DFT results

rhombohedral ordered Zn₀.₂₅Cd₀.₇₅Te₀.₇₅Se₀.₂₅ (space group R3m) by r2SCAN (remark: doubtful: two programs disagree under PBEsol) => average high-frequency dielectric constant 7.449, static refractive index n(0) averaged over directions 2.729
RhCoPd2As2 (space group P-4m2) by HSE06 => cell volume per atom 14.4 Å³ per atom
face-centered cubic Ag by HSE12s => mean density of states in a window of roughly ±0.4 eV centred on EF 0.232 states/eV per atom
rhombohedral Cs₃NbSeTe₃ (space group R3m) by HSE06 => computed band-gap energy 2.13 eV
rhombohedral ordered MgSe₀.₅Te₀.₅ (space group R3̄m) by LDA (remark: doubtful: it includes the strain energy of another functional's geometry) => E − E(P3m1) -16.60 meV per atom
half-Heusler TiPdGe by PBEsol (remark: without LO-TO splitting) => highest Γ-point phonon frequency 251 cm-1
orthorhombic ScTaO₄ (space group Cmc2₁) by r2SCAN (remark: doubtful) => average electron effective mass 2.12 m_e
trigonal CoNiCu (space group P3m1) by MACE-MPA-0 (machine-learned potential) => single-crystal elastic constant C44 67.73 GPa, Poisson's ratio (Hill) 0.299, longitudinal sound speed in the polycrystalline material 5.596 km/s, transverse acoustic velocity vT in polycrystalline form 2.998 km/s, θD from elastic constants 444.8 K
orthorhombic ordered LiSn₀.₅Ge₀.₅SeS (space group Fmm2) by PET-OMAD-S (machine-learned potential) (remark: without LO-TO splitting) => highest Γ-point phonon frequency 375 cm-1
monoclinic ordered Sn₀.₈₇₅Ge₀.₁₂₅AsSe (space group P2), P = 4 GPa by r²SCAN+D3(BJ) => computed Eg (direct) 1.455 eV
Al4N2PSb (space group Pm) by SevenNet-0 (machine-learned potential) => B0 90 GPa
Bi4Sb2S3 (space group P-3m1) by r²SCAN+D3(BJ) => frequency of the lowest Γ-point optical mode (negative values denote imaginary frequencies) -51.02 cm-1